* Zn diffusion along the Cu(111)/N-terminated TiN(111) coincidence interface, 4:3 surface unit cells, twist angle 30°, in-plane strain in TiN of -2.4% and -2.4%: PBEsol (remark: the same calculation in r2SCAN missed its lab check; an idealized interface) migration barrier of the Zn_Cu–V_Cu complex in the [1̄01] direction 0.64 eV, migration barrier of the Zn_Cu–V_Cu complex in the [12̄1] direction 0.64 eV
* interfacial diffusion of Zn at the Cu(111)/Ti(0001) coincidence interface, CSL-type match of 4:3 surface cells, in-plane rotation 30°, Ti strain -0.6% and -0.6%: r2SCAN (remark: this method missed its lab check; an idealized interface) migration barrier of the Zn_Cu–V_Cu complex in the [1̄01] direction 0.78 eV, migration barrier of the Zn_Cu–V_Cu complex in the [12̄1] direction 0.78 eV